First-principles data

formula & symmetry & system & theory & remark & surface energy [J m-2] \\
\hline
sarcopside-type Ni3O8P2 (1 0 1) & P21/c & - & r2SCAN+U+rVV10 & - & 0.97 \\
Ga5V2 (2 0 1) & P4/mbm & - & DFT-r2SCAN & - & 1.53 \\
RbVO3 & Pbcm & (101) surface & DFT-r2SCAN & perhaps lowered by a distortion & 0.38 \\
V6IrAl & Pm-3 & (201) surface & DFT-r2SCAN & - & 2.97 \\
Al3NZr5 (21-32) & P63/mcm & - & DFT-PBEsol & - & 2.00 \\
Be2PbSnP4 & I-4 & (213) surface & DFT-r2SCAN & - & 0.84 \\
Cs2GeSe3 (0 0 1) & C2/m & - & r2SCAN+rVV10 & - & 0.24 \\
CdTe4Zn3 (1 1 0) & P-43m & - & r2SCAN+rVV10 & - & 0.41 \\
PbTi3 (0001) & P63/mmc & - & DFT-r2SCAN & - & 1.38 \\
BaPb2As2 & R-3m & (0001) surface & r2SCAN+rVV10 & - & 0.25 \\
As7Ca8F8Mg8O32Si (1 1 0) & C2 & - & DFT-r2SCAN & - & 1.03 \\
Hg4S3Se (2 3 0) & Pmn21 & - & DFT-r2SCAN & perhaps lowered by a distortion & 0.15 \\